Calculated properties

SbAsO4 [P21/m] by r²SCAN -> electronic part of the relative permittivity (ε_el) 3.91
Nb2NClF6 [#28] by DD-r²SCANH with spin-orbit coupling -> smallest vertical gap relative to the band gap E_g, both from DD-r2SCANH 0.01 eV
Na3Sc(BO3)2 [P312] by r²SCAN -> E_form -2.59 eV atom⁻¹
NaLi3SiO4 [#77] by r²SCAN (remark: without LO-TO splitting) -> highest Γ-point phonon frequency 953 cm-1
Na4CuAgSb2 [#38] by r²SCAN+rVV10 -> E_form -0.39 eV atom⁻¹
La2MgZrO6 [#11] by r²SCAN, of the electrons alone, at long wavelengths -> real part of the refractive index 2.094, birefringence Δn 0.050
WMoTe3Se [#6] by r²SCAN, averaged at 300 K -> ⟨m_h*⟩ 1.91 m₀
LiCaHg [#44], wavelength: 633, thickness: 10 by PBEsol, for the best-conducting or the mean polarisation (remark: above a zero of ε1 at 3.51 eV that is too damped to count) -> energy of the lowest-lying plasmon mode for the most conducting or the mean polarization 6.83 eV
calcite-type FeBO3 by r²SCAN -> total magnetic moment per atom 0.00 μ_B/atom
Ba2LuSbO6 [Fm-3m], gap: HSE06, wavelength: 266, thickness: 500 by an independent-particle absorption spectrum with spin-orbit coupling (PBE, with HSE06's shift) -> Abbe number with SOC 46.1
TlSbO3 [#163], temperature: 300 by Boltzmann equation in PET-MAD, on a structure that the potential relaxed and DFT didn't -> mean LTC at room temperature (phonon Boltzmann equation, machine-learned force field) 3.20 W/(m·K), phonon thermal conductivity in the direction of highest conductivity at room temperature from Boltzmann transport calculations with an ML potential 4.54 W/(m·K), lattice thermal conductivity along the least conductive direction at room temperature (BTE, machine-learned potential) 0.52 W/(m·K), κ_ph anisotropy ratio (max/min, 300 K, MLFF + BTE) 8.72, mean lattice contribution to the thermal conductivity at room temperature with all elements monoisotopic (Boltzmann equation, machine-learnt potential) 3.22 W/(m·K), mean frequency-normalised phonon linewidth at room temperature from MLIP-based Boltzmann transport 1.6 %
Hf4PdAl [#97] by GGA-PBEsol -> Allen–Dynes logarithmic average frequency 10.1 meV, intrinsic London penetration depth 108 nm, clean-limit coherence length 25 nm, relative spread of the superconducting gap Δ_k across the Fermi surface 29 %, twice the first moment of the Eliashberg function α²F(ω) 150 meV²
LiYGe [#62] by HSE -> theoretical energy band gap 0.00 eV
Mg2In2SeS4 [P-3m1] by HSE -> theoretical smallest direct gap 1.23 eV
LiZnIn [Pnma] by r²SCAN -> E_form -0.20 eV atom⁻¹
KB6 [#221] by r²SCAN, at 300 K with vibrations -> mean atomic volume at room temperature (r²SCAN, lattice vibrations included) 10.81 A^3/atom